DFT results

We ran r2SCAN on amorphous Al₂O₃ with one added Ni atom (charge q = 0, average of all cells) (remark: not checked against measurements; a learned potential made the glass) and found that its energy barrier to migrate 10 Å from the most stable site is 2.07 eV. When an extra sodium atom in fluorosilicate glass (SiOF) with F content of 7% (charge q = +1, average of all cells) is calculated with r²SCAN+rVV10 on r²SCAN geometries (remark: not checked against measurements; the glass is a bond-switching model), the energy barrier to migrate 10 Å from the most stable site is 0.46 eV. We ran r2SCAN on Na_i in Si-rich a-SiN:H with 13 at.% H (charge q = +1, average of all cells) (remark: not checked against measurements; the glass is a bond-switching model; a lower path may be missing) and found that its energy barrier to migrate 10 Å from the most stable site is 2.30 eV. When an extra Rh atom in hydrogenated amorphous silicon nitride (SiN:H) with 20% H (charge 0, mean over cells) is calculated with HSE06 on r²SCAN geometries (remark: not checked against measurements; the glass is a bond-switching model; the guest binds to a flaw of the glass in some cells), the energy barrier to migrate 10 Å from the most stable site is 2.29 eV. We ran r²SCAN+rVV10 on r²SCAN geometries on an extra Ga atom in borosilicate glass with four B to 15 Si (charge q = +1, average of all cells) (remark: not checked against measurements; the glass is a bond-switching model; a lower path may be missing) and found that its energy barrier to migrate 10 Å from the most stable site is 0.64 eV. We ran r²SCAN+rVV10 on r²SCAN geometries on one excess Al atom in organosilicate low-k dielectric (SiCOH) with 1/4 of bridges as CH₂ (charge q = +1, average of all cells) (remark: not checked against measurements; the glass is a bond-switching model; an electronic state is unsure) and found that its energy barrier to migrate 10 Å from the most stable site is 3.33 eV. When amorphous HfSiO₄ with one added Ru atom (charge q = +2, average of all cells) is calculated with r²SCAN+rVV10 on r²SCAN geometries (remark: not checked against measurements; a learned potential made the glass), the energy barrier to migrate 10 Å from the most stable site is 1.96 eV. When amorphous La₂Hf₂O₇ with one added Cu atom (charge q = +1, average of all cells) is calculated with PBEsol on r²SCAN geometries (remark: not checked against measurements; a learned potential made the glass), the energy barrier to migrate 10 Å from the most stable site is 1.59 eV. We ran DD-PBE0 on r²SCAN geometries on an extra Co atom in amorphous Al2O3 (charge 0, mean over cells) (remark: not checked against measurements; a learned potential made the glass; charge or spin leaves the guest in some cells; an electronic state is unsure) and found that its energy barrier to migrate 10 Å from the most stable site is 2.19 eV. When an extra Ni atom in amorphous CaMgSi2O6 (charge +1, mean over cells) is calculated with r2SCAN (remark: not checked against measurements; a learned potential made the glass), the energy barrier to migrate 10 Å from the most stable site is 1.33 eV. When Al interstitial in a-SiBCN with 8% H (charge q = +1, average of all cells) is calculated with r²SCAN+rVV10 on r²SCAN geometries (remark: not checked against measurements; the glass is a bond-switching model; the guest binds to a flaw of the glass in some cells; a lower path may be missing), the energy barrier to migrate 10 Å from the most stable site is 5.05 eV. We ran HSE06 on r²SCAN geometries on an extra Rh atom in hydrogenated amorphous silicon carbonitride (SiCN:H) with 39% H (charge +1, mean over cells) (remark: not checked against measurements; the glass is a bond-switching model; a lower path may be missing) and found that its energy barrier to migrate 10 Å from the most stable site is 2.70 eV.